When an In substitutional on Mg (InMg) in ordered Mg0.4Zn0.6O [Imm2, no. 44] (sublattice concentration 1/6) is calculated with r2SCAN, the calculated largest energy gap near the Fermi level is 1.585 eV and the calculated E_gap (HOMO-LUMO) is 0.000 eV. When Mg0.4Zn0.6O (alloy, wurtzite, P63mc) is measured, the optical gap is 4.35 eV (film, 298 K, approximate, excitonic absorption edge, barrier layers, optical transmittance).

We ran rVV10 on a 2D form of γ-GaSe (1 ML) and found that its conduction band minimum below the vacuum level is 4.3 eV. When GaSe (phase not stated) is measured, the electron affinity is 3.35 eV.

We ran MACE-MPA-0 (machine-learned potential) on Cr2NiTe4 [C2/m, no. 12] (remark: without LO-TO splitting) and found that its highest optical phonon frequency at Γ is 206 cm^-1.

When a Nb substitutional on Ti (NbTi) in MoN2Ti [P-6m2, no. 187] (dopant: Nb, 25%) is calculated with r2SCAN, the lattice constant a is 2.873 angstrom, the c is 5.601 angstrom, the avg. dopant–NN distance (6 neighbors) is 2.201 angstrom and the change in cell volume per atom is 1.384 %.

When a (100)-oriented surface of AgCuNiSn [Pmn21, no. 31] (d_slab = 6.7 Å) is calculated with PBE (remark: doubtful), the mean density of states in a window of roughly ±0.2 eV centred on E_F is 0.608 states/eV per atom.

When a Be substitutional on Al (BeAl) in ordered Ga0.75Al0.25As [Amm2, no. 38] (sublattice concentration 1/4) is calculated with PBE, the lattice constant a is 4.049 angstrom, the unit-cell edge length b is 8.105 angstrom, the c is 11.42 angstrom, the avg. dopant–NN distance (4 neighbors) is 2.300 angstrom and the change in cell volume per atom is -1.880 %.

When SrPdAuGe2 [F222] is calculated with PET-MAD-S 1.6 (machine-learned potential), the excess enthalpy over a mechanical mixture of I4/mmm SrPd2Ge2 and I4/mmm SrAu2Ge2 is 1.378 meV atom⁻¹.

We ran PBE on the neutral O self-interstitial (O_i) in wurtzite OZn [P63mc, no. 186] (Zn-rich limit, 36-atom supercell) and found that its defect formation energy is 4.7 eV.

When cubic NiO is calculated with PBE (remark: not the ground state), the lattice constant a is 4.213 angstrom, the ρ is 6.635 g/cm³, the avg. NN distance r_NN is 2.106 angstrom and the shortest interatomic distance d_min is 2.106 angstrom. Experiment gives it a = 4.17 Å (cubic, 273 K) and a density of 6.72 g/cm³ (298 K).

We ran SevenNet-l3i5 (machine-learned potential) on GeO8Zr3 [P2/m, no. 10] and found that its E_form is -2.8 eV atom⁻¹.

When a (110)-oriented surface of Mg2Si [Fm-3m, no. 225] (d_slab = 4.5 Å) is calculated with HSE06, the conduction band minimum below the vacuum level is 2.9 eV.

When the (010) surface of BaSrRh4Ge4 [C2/m] (8.4 Å film) is calculated with PBE (remark: doubtful: it includes the strain energy of another functional's geometry), the surface energy γ is 1.1 J/m^2.